Calculated properties

According to HSEsol, Cu2ZnSnTe2Se2 (space group C2) (remark: the crystal is unstable) has an energy cost of selenium loss to the elemental solid of 0.47 eV per Se atom.
According to r2SCAN, Ag<sub>2</sub>Ga<sub>2</sub>Se<sub>3</sub>S (space group C2) has an energy cost of selenium loss to the elemental solid of 0.77 eV per Se atom and a mass fraction released as Se in the first step of 19.0 %.
According to r2SCAN+rVV10, Pb<sub>2</sub>GeTeSe<sub>2</sub> (space group P3m1) (remark: the crystal is unstable) has an energy cost of selenium loss to the elemental solid of 0.24 eV per Se atom.